Simulation summary

r²SCAN+rVV10 predicts that a neutral Te atom on Si's site in H-covered Si(001)-2×1, strained by +1.5% in its plane (2.44 nm² cell) (remark: this method missed its lab check) has a segregation energy from the ninth atomic layer to the top atomic layer, with that site's H released to the gas as ½ H2, negative if favourable of -1.54 eV.